First-principles data

Compound; Symmetry; Functional; Remark; Result
F8LaPd2; C2/m, monoclinic; r²SCAN; -; largest on-site spin moment (sphere-integrated) 0.36 μB
CaYAg3; Cmcm; r²SCAN; -; "R at λ = 450 nm 57 %; R at λ = 550 nm 68 %; R at λ = 633 nm 73 %; R at λ = 650 nm 74 %"
MgMoNi6; P4/mmm, tetragonal; r²SCAN; -; "real relative permittivity (n² − k²) at 633 nm -7.9; ε_2 at 633 nm 42"
PSbSr2Zn; P2_1/m, monoclinic; r2SCAN+rVV10; -; E_f -1.1 eV atom⁻¹
BiLaPd2Sb; P4/nmm, tetragonal; r²SCAN; -; "volume-normalised absorption cross-section of a small spherical particle in water over 400–700 nm 19 μm²/μm³; volume-normalised absorption cross-section of a small spherical particle in water over 700–1350 nm 7.4 μm²/μm³"
CuRu5V4; P4/mmm, tetragonal; r2SCAN with spin–orbit coupling; -; "MAE per unit volume -0.0076 MJ/m³; magnetocrystalline energy -0.0032 meV per magnetic atom; spin magnetization 0.10 T"
IO5V; Cc, monoclinic; HSE; -; "calculated E_g (direct) 3.33 eV; calculated SOC-corrected band gap 3.33 eV; calculated E_g^dir (with SOC) 3.33 eV"
Ce4C2Br5; Immm; r2SCAN+rVV10; One compound that might be among its lowest competing phases, Ce12C6Br17 (structure by analogy, space group C2/c, with 70 atoms in its primitive cell), went uncalculated, so the energy above the hull may be too low; convex hull distance ΔE_hull 0.0 meV/atom
F6Li2NaRh; R3, rhombohedral; r²SCAN; -; energy separation between the two highest valence bands 0.00 eV
AsLa2Ni; Cmcm, orthorhombic; r2SCAN+rVV10; -; "5d orbital population per La atom (occupied states) 2.1; La 5d-band center vs. E_F (occupied states) -2.14 eV; 4f orbital population per La atom (occupied states) 0.2; La 4f-band center vs. E_F (occupied states) -1.84 eV; 3d orbital population per Ni atom (occupied states) 8.9; Ni 3d-band center vs. E_F (occupied states) -1.74 eV"
Li5Hg3; Cmmm; r²SCAN; -; "5d orbital population per Hg atom (occupied states) 10; Hg 5d-band center vs. E_F (occupied states) -7.59 eV"
Ba2F2HgTe2; P-4m2, tetragonal; r2SCAN+rVV10; -; "DOS effective mass m_d* of the conduction band 0.32 m_e; N_C (300 K) 4.5e+18 per cm³; ΔE to next CB 1.25 eV; hole mass 0.86 m_e; density of states effective mass of holes 2.8 m_e; effective density of states in the valence band at room temperature 1.2e+20 per cm³"
AgO2Pd; I4_122, tetragonal; r²SCAN; -; "NN Pd–O separation 2.03 angstrom; NN Ag–O separation 2.13 angstrom"
CsEuS2; P6_3/mmc, hexagonal; r2SCAN+rVV10; -; "ε_2^inter(3 eV) 0.77; ε_2^inter(5 eV) 3.8"
Mg5Se4S; Immm; HSE; -; calculated band-gap energy 2.7 eV
ScZr2Sn2; P4/mbm; r²SCAN; -; "volume-normalised absorption cross-section of a small spherical particle in water over 400–700 nm 15 μm²/μm³; volume-normalised absorption cross-section of a small spherical particle in water over 700–1350 nm 5.6 μm²/μm³"